Computed values

MgAlFe₂Ni₄C₂ (space group I4/mmm)
functional: PBEsol
incompressibility: 222 GPa

Ca₆SO₂Cl₆ (space group P3̄1m)
functional: MACE-MPA-0+D3(BJ) (machine-learned potential)
incompressibility: 31 GPa

Ta₆AgAu₃ (space group Amm2)
functional: EAM (force field)
remark: doubtful: it relaxed to a cell whose proportions differ from the given one's by over 8%
incompressibility: 153 GPa

Cd₃HgSSe₃ (space group Amm2)
functional: r2SCAN
incompressibility: 53 GPa

NbNi2Zn3 (space group P4/mmm)
functional: PBEsol
incompressibility: 167 GPa

Nd₂Al₂SiGe₃ (space group P3m1)
functional: MACE-MPA-0 (machine-learned potential)
incompressibility: 68 GPa

Mg5La4Y (space group P4/mmm)
functional: PET-OMat-S (machine-learned potential)
incompressibility: 34 GPa

CoRhTe₂Br₂ (space group Pm)
functional: rVV10
incompressibility: 36 GPa